Computed values

crystal	space group	case	functional	remark	net magnetic moment μ [Bohr magnetons per atom]
Fe9Co2Pd	P4/mmm	-	r2SCAN	-	2.4
rhombohedral HfNbMoS6	R3	-	rVV10	not the ground state	0.1
cubic WCo7	Fm-3m	under biaxial strain of +2% in the (001) plane, other dimensions fixed	r2SCAN	-	1.3
tetragonal ScMn2Ga4	I4/mmm	-	HSE06	-	1.0
HfVO4	I41md	+1.5% uniaxial strain along [100]	r2SCAN	-	0.2
Fe7Ga	I4/mmm	on the lattice of Fe7Sn	TPSS	-	2.1
orthorhombic Fe3CoNi8	Cmmm	biaxially strained by +0.5% in the (001) plane	r2SCAN+rVV10	-	1.4
monoclinic ScMnBr5	C2/c	-	HISS	-	0.7
cubic CoNi5O8	F-43m	-	r2SCAN	doubtful: the cells may be in different spin or electronic states, so their differences needn't come from the stated change	0.7
Fe7Co3PdNi3	P4mm	+1.8% shear strain between [001] and [100]	r2SCAN	-	2.0
orthorhombic Li2InNiF8	Cmmm	at 6 GPa	PBEsol	-	0.1
tetragonal Nb3Co	P4/mmm	at the lattice parameters of Nb3Ru	AM05+SOC	-	0.2